At the WC level, ZrSc4N5 [I4/m] shows a calculated band-gap energy of 0.00 eV.
According to DFT-r2SCAN, AlGa3In4As8 [P-4m2] has a calculated band-gap energy of 0.49 eV.
According to r2SCAN+D3(BJ), Pt2Ta2SSe7 [P3m1] has a calculated band-gap energy of 0.00 eV.
According to DFT-HSE06, La12NiAuIn4 [P-62m] has a calculated band-gap energy of 0.00 eV.